DFT results

| Compound | Space group | Functional | Remark | Result | experiment |
|---|---|---|---|---|---|
| CoNiAl$_{2}$ | No. 139 | PET-OMat-S (machine-learned potential) | - | shear modulus (Hill average) 67.68 GPa; Young's modulus (Hill average) 178.2 GPa; elastic constant C11 287.8 GPa; elastic constant C12 49.74 GPa; elastic constant C13 149.2 GPa; elastic constant C33 188.1 GPa | - |
| Zr$_{3}$Te$_{2}$S | No. 155 | PET-MAD-S 1.6 (machine-learned potential) | - | shear modulus (Hill average) 65.90 GPa; Young's modulus (Hill average) 163.1 GPa; highest zone-centre vibration of the computed cell 265.4 cm⁻¹; energy of mixing from ZrTe and ZrS in the P-6m2 structure 110.9 meV/atom | - |
| rock-salt CsI | - | PET-OMat-S (machine-learned potential) | - | shear modulus (Hill average) 3.71 GPa; Young's modulus (Hill average) 9.62 GPa; elastic constant C11 18.47 GPa; elastic constant C12 2.52 GPa; elastic constant C44 2.10 GPa; Poisson's ratio (Hill average) 0.295 | CsI (CsCl type, Pm-3m): shear modulus = 7.3 GPa, Poisson's ratio = 0.26; CsI (cubic, Pm-3m): Young's modulus = 18 GPa (293 K, polycrystal average from single-crystal data) |
| SnSiGe2 | Cm | GFN1-xTB (tight binding) | - | shear modulus (Hill average) 20.79 GPa; Young's modulus (Hill average) 56.52 GPa; energy of mixing from SnSi3 and SnGe3 in the Fmm2 structure -76.72 meV/atom; Poisson's ratio (Hill average) 0.359; Vickers hardness (empirical estimate) 3.139 GPa; longitudinal speed of sound in a polycrystal 4.559 km/s | - |
| ordered Cd$_{0.25}$Zn$_{0.75}$O | No. 38 | MACE-MPA-0 (machine-learned potential) | - | shear modulus (Hill average) 26.81 GPa; Young's modulus (Hill average) 74.08 GPa; Poisson's ratio (Hill average) 0.381; longitudinal speed of sound in a polycrystal 5.057 km/s; transverse speed of sound in a polycrystal 2.216 km/s; elastic Debye temperature 307.9 K | - |
| Ga2Al2As3P | Fmm2 | r2SCAN meta-GGA | - | shear modulus (Hill average) 48.12 GPa; Young's modulus (Hill average) 119.7 GPa; energy of mixing from GaAlAs2 and GaAlP2 in the P-4m2 structure 3.437 meV/atom; Poisson's ratio (Hill average) 0.243; Vickers hardness (empirical estimate) 7.266 GPa; longitudinal speed of sound in a polycrystal 5.811 km/s | - |
| Cr5NbC6 | Pmmm | PET-OMat-S (machine-learned potential) | - | shear modulus (Hill average) 143.1 GPa; Young's modulus (Hill average) 356.7 GPa; highest zone-centre vibration of the computed cell 725.3 cm⁻¹ | - |
| Hf$_{2}$ZrSSe$_{5}$ | No. 8 | PET-OMAD-S+D3(BJ) (machine-learned potential) | - | shear modulus (Hill average) 32.01 GPa; Young's modulus (Hill average) 77.07 GPa; Poisson's ratio (Hill average) 0.204 | - |
| CoNi$_{6}$ | No. 12 | PET-OMat-S (machine-learned potential) | - | shear modulus (Hill average) 96.68 GPa; Young's modulus (Hill average) 249.8 GPa; Poisson's ratio (Hill average) 0.292; longitudinal speed of sound in a polycrystal 6.030 km/s; transverse speed of sound in a polycrystal 3.268 km/s; elastic Debye temperature 491.6 K | - |
| Ga$_{2}$AlB$_{2}$P$_{5}$ | No. 160 | PET-OMat-S (machine-learned potential) | - | shear modulus (Hill average) 61.22 GPa; Young's modulus (Hill average) 152.2 GPa; elastic constant C11 175.6 GPa; elastic constant C12 51.15 GPa; elastic constant C13 51.87 GPa; elastic constant C33 233.7 GPa | - |
| Pb$_{6}$SSe$_{5}$ | No. 12 | MACE-MPA-0 (machine-learned potential) | - | shear modulus (Hill average) 21.96 GPa; Young's modulus (Hill average) 56.56 GPa; Poisson's ratio (Hill average) 0.288; longitudinal speed of sound in a polycrystal 3.079 km/s; transverse speed of sound in a polycrystal 1.681 km/s; elastic Debye temperature 180.2 K | - |
| W$_{3}$Pd$_{2}$GeSi$_{3}$ | No. 42 | PET-MAD-S 1.6 (machine-learned potential) | doubtful: it relaxed to a cell whose proportions differ from the given one's by over 8% | shear modulus (Hill average) 47.37 GPa; Young's modulus (Hill average) 132.0 GPa; highest zone-centre vibration of the computed cell 320.9 cm⁻¹; energy of mixing from WGeSi and WPdSi in the I4mm structure 127.5 meV/atom | - |
| ordered Sb$_{2}$Se$_{1.5}$Te$_{1.5}$ | No. 12 | PET-OMAD-S (machine-learned potential) | - | shear modulus (Hill average) 16.51 GPa; Young's modulus (Hill average) 42.26 GPa; Poisson's ratio (Hill average) 0.280; longitudinal speed of sound in a polycrystal 2.933 km/s; transverse speed of sound in a polycrystal 1.621 km/s; elastic Debye temperature 174.5 K | - |
| MgIn$_{2}$SnN$_{4}$ | No. 6 | DFT (PBEsol) | - | shear modulus (Hill average) 55.79 GPa; Young's modulus (Hill average) 146.4 GPa; highest zone-centre vibration of the computed cell 630.2 cm⁻¹ | - |
| 3R-MoSe2 | R3m | PBE+D3(BJ) | - | shear modulus (Hill average) 40.78 GPa; Young's modulus (Hill average) 98.54 GPa; elastic constant C11 186.4 GPa; elastic constant C12 43.04 GPa; elastic constant C13 18.34 GPa; elastic constant C33 58.88 GPa | - |
| AgCrSeTe | No. 160 | PET-OMat-S (machine-learned potential) | - | shear modulus (Hill average) 4.01 GPa; Young's modulus (Hill average) 11.65 GPa; elastic constant C11 56.29 GPa; elastic constant C12 46.85 GPa; elastic constant C13 34.22 GPa; elastic constant C33 47.81 GPa | - |